Within HISS, an O vacancy near the interface of SiO2 on Si3N4 (0.2 Å into the amorphous SiO2 from interface 2, at a site bonded to 2 Si) (remark: one site in one model; a metastable level in HSE06; the defect moves or rebonds away from this site; the same calculation in HSE06 missed its lab check) is found to have an E_t − E_v (+2/+1), a-Si₃N₄ of 0.89 eV and an E_t − E_v (+1/0), a-Si₃N₄ of 0.37 eV.